Computed values

crystal & space group & theory & result \\
\hline
Y₅ZrN₄ & C2/m & r2SCAN & shear modulus 78 GPa; Young's modulus 192 GPa \\
ZrCoIn & Pmma & r2SCAN+rVV10 & net moment 0.00 μB per atom \\
Au₂GeO₃ & P2₁2₁2₁ & r2SCAN & energy of formation -0.70 eV per atom \\
rock-salt HfC & Fm3̄m & r2SCAN & surface energy of the lowest termination of the easiest face at the C-rich limit 1.88 J/m²; work function of the lowest termination of the easiest face at the C-rich limit 4.11 eV \\